Calculated properties

| Compound | Symmetry | Case | Method | Remark | Result |
|---|---|---|---|---|---|
| tetragonal LaY2In(100) slab | I-4m2 | 9.5 Å thick | r²SCAN+SOC | - | density of states within about 0.2 eV of the Fermi level 1.334 states/eV per atom |
| Sc5BiTe4 | Immm | neutral Sc vacancy (site 3 of 3), 30-atom cell | r²SCAN-L | - | density of states within about 0.4 eV of the Fermi level 0.705 states/eV per atom |
| trigonal In3AlN3P(11-20) slab | P3m1 | 8.9 Å thick | HSE12 | doubtful: this k-mesh is coarse for a metal | ionization potential 5.1 eV |
| A15 Nb3In | - | Zn_Nb, on 1 of 24 sublattice sites | DFT-r2SCAN | - | lattice constant a 5.300 Å; mean distance from the doped site to its 14 nearest neighbours 3.101 Å; change in volume per atom -0.344 % |
| tetragonal TiNbWAl5 | P4/mmm | Fe_W, on 1 of 4 sublattice sites | DFT-r2SCAN | - | substitution energy -0.8 eV |
| L10 VIr | P4/mmm | - | r²SCAN+SOC | - | density of states within about 0.4 eV of the Fermi level 1.048 states/eV per atom |
| tetragonal BaPt4Si4(001) slab | I4/m | 9.2 Å thick | DFT-HSE06 | - | density of states within about 0.2 eV of the Fermi level 0.283 states/eV per atom |
| tetragonal TiVW | P4/nmm | - | DFT-PBEsol | - | lowest optical phonon at the zone centre (negative if imaginary) 56.19 cm⁻¹ |
| monoclinic In3GaAl4N6P2 | Cm | - | DFT-PBEsol | doubtful: the gap is so narrow that the bands may be crossed or inverted | theoretical band gap 0.0 eV |
| cubic La2InGa(110) slab | Fm-3m | 10.8 Å thick | rev-vdW-DF2 | - | theoretical band gap 0.0 eV |
| cubic Mg6Si2N(111) slab | Fm-3m | 14.6 Å thick | DFT-r2SCAN | - | surface energy 0.8 J/m² |
| orthorhombic CaZr2TeO8 | Cmmm | - | DFT-HSE06 | - | theoretical widest gap near the Fermi level 4.039 eV; theoretical gap between filled and empty levels 4.039 eV |
| tetragonal Tl2PtCl5Br(100) slab | I4mm | 6.9 Å thick | HISS | - | ionization potential 8.1 eV |
| orthorhombic ZrMoSi(010) slab | Pnma | 3.5 Å thick | mBEEF | doubtful: it includes the strain energy of another functional's geometry | surface energy 2.3 J/m² |
| Co2NiAg | I4/mmm | - | PET-OMat-S (machine-learned potential) | - | elastic constant C44 75.56 GPa; Poisson's ratio (Hill average) 0.355 |
| monoclinic Sc3ZrO | Cm | - | r²SCAN+SOC | - | density of states within about 0.4 eV of the Fermi level 1.027 states/eV per atom |
| triclinic Cu3Ag3O2 | P1 | - | DFT-PBEsol | - | formation energy -0.1 eV per atom |
| Cu2CdO4 | I41/a | N substituting for O, 1 in 16 | DFT-PBEsol | - | net spin moment of the cell 1 μB; largest spin moment on one atom 0.508 μB |
| rhombohedral Be17Zr2 | R-3m | neutral v_Zr, periodic cell with 38 atoms | DFT-r2SCAN | - | mean outward shift of the defect site's first shell of neighbours -0.006 Å; largest shift of a host atom 0.086 Å |
| AsSeCl | C2/m | sheet, 1 layer | PBEsol+D3 | - | theoretical smallest direct gap 1.596 eV |
| B1 NbC | - | Ag_Nb, on 1 of 16 sublattice sites | SG4 | - | substitution energy 6.5 eV |
| monoclinic Zn2HfSnO6 | P2_1/c | - | DFT-r2SCAN | - | volume 11 Å³ per atom |
| orthorhombic NiAg8In5 | Amm2 | Zn_In (site 2 of 5), with 20% zinc | mBEEF | - | density of states within about 0.4 eV of the Fermi level 0.319 states/eV per atom |
| cubic Ba4Sb3 | I-43d | Cs_Ba, on 1 of 16 sublattice sites | DFT-HSE06 | - | density of states within about 0.4 eV of the Fermi level 0.867 states/eV per atom |